DFT results

Calculations on Mo3P4 (P63/mmc, no. 194) with r²SCAN yield an atomic volume of 14.8 Å³/atom.

Calculations on Sc14Hf3Zn31 (P3m1, no. 156) with r²SCAN yield a crystallographic density D_x of 6.42 g/cc, a decomposition energy (negative if stable) of 35 meV/atom, an energy of cohesion of 2.87 eV/atom and a D(E_F) of 0.66 per eV per atom.

With r²SCAN+U, we obtain for a neutral Mo vacancy in Sc3MoO6 (Ia-3) a vacancy-induced change in total magnetic moment of 0.00 μB.

Calculations on BaSr2As2 (P-3m1, no. 164) with r²SCAN yield a crystallographic density D_x of 4.21 g/cc, a decomposition energy (negative if stable) of -8 meV/atom and an energy of cohesion of 3.63 eV/atom.

Calculations on LaIr2 (Fd-3m, no. 227) with r²SCAN yield a Fermi velocity (RMS average) of 3.99 10⁵ m/s, a Drude plasma frequency for E ∥ a of 2.51 eV, a plasma frequency ω_p along b of 2.51 eV and an ω_p,c of 2.51 eV.

With r²SCAN, we obtain for CaCd2F6 (P-3m1) a formation energy of -3.08 eV/atom.

With r²SCAN, we obtain for Y2AcSe4 (1 3 0) (Cmcm, no. 63) a specific surface energy of 0.57 J/m².

Calculations on Cu3Mg8SbO12 (P-31m, no. 162) with r²SCAN yield a crystallographic density D_x of 4.06 g/cc and an energy of cohesion of 4.87 eV/atom.

With r²SCAN, we obtain for BaRuO3 (P63/mmc) a formation energy of -2.02 eV/atom.

With r²SCAN, we obtain for Ti33Ge2Si13 (F222) an incompressibility of 130 GPa.

With r²SCAN, we obtain for Sc2MnB6 (Pbam, no. 55) a largest local moment of 1.63 μB, a μ_0M_s of 0.00 T, a modulus of the electron spin polarization P(E_F) of 0.00 % and an energetic preference for ferromagnetism over the lowest-lying alternative ordering of -52 meV per magnetic atom.

Calculations on Hf2GaC (Cmcm, no. 63) with r²SCAN yield a formation energy of -0.79 eV/atom.

With r²SCAN, we obtain for YZr2NbSnC3 (0001) (P63mc, no. 186) a specific surface energy of 1.62 J/m².

With r²SCAN, we obtain for AgTi12B6O6N6 (P-62m, no. 189) a crystallographic density D_x of 4.77 g/cc, a decomposition energy (negative if stable) of 112 meV/atom, an energy of cohesion of 6.50 eV/atom and a D(E_F) of 0.23 per eV per atom.

With GGA-PBEsol, we obtain for Ti2Ir2PtZn (C2/m, no. 12) an atomic volume of 14.4 Å³/atom.

With r²SCAN+rVV10, we obtain for Ba10LaMoSn4P12 (P1) an incompressibility of 37 GPa.